DFT results

Th5Pb3 [#193] by r²SCAN => electronic DOS in a window of about ±0.4 eV centered on the Fermi energy 0.782 states/eV per atom
VMo4 [#12], (100)-oriented surface, 12.6 Å film by WC (remark: doubtful: it includes the strain energy of another functional's geometry) => specific surface energy 3.2 J/m^2
Ta2W3C5 [#38], neutral C vacancy (site 3 of 3), 30-atom cell, from the pure elements by r²SCAN => formation energy 1.6 eV
Fe5Al2Si [#69], Al-site Ge, 1 in 8 by r²SCAN (remark: doubtful: the cells may be in different spin or electronic states, so their differences needn't come from the stated change) => substitution energy E_sub 0.2 eV
Ga3Al2P3Sb2 [#160], (11-20)-oriented surface, 8.1 Å film by r2SCAN+SOC => electron affinity χ 4.1 eV
CdHgSeTe [#156], Se-site Cl (site 1 of 3), 1 in 9 by r²SCAN (remark: doubtful: the moment doesn't fit the electron count, so bands are partly filled on this k-mesh) => calculated E_LUMO − E_HOMO 0.000 eV
Fe2CoPd3 [P4/mmm], (101) surface, 10.3 Å film by SevenNet-l3i5 (machine-learned potential) => specific surface energy 1.8 J/m^2
SrNiSi2 [#166] by MACE-MPA-0 (machine-learned potential) => elastic constant C44 49.07 GPa, Hill-averaged Poisson ratio 0.241, isotropic aggregate VP 5.895 km/s, vt (polycrystal) 3.445 km/s, θD^el 425.4 K
Ir3Zn2 [R-3m], (10-11) surface, 9.4 Å film by optB88-vdW => work function Φ 5.2 eV
Y2ScGa9 [P4/mmm] by r²SCAN => electronic DOS in a window of about ±0.4 eV centered on the Fermi energy 0.351 states/eV per atom
Hf5TiN6 [R32], neutral B interstitial, 48-atom cell by HISS => electronic DOS in a window of about ±0.4 eV centered on the Fermi energy 0.211 states/eV per atom
Sc8InS4 [I4/m], (101) surface, 10.3 Å film by PET-OMat-S (machine-learned potential) => specific surface energy 1.1 J/m^2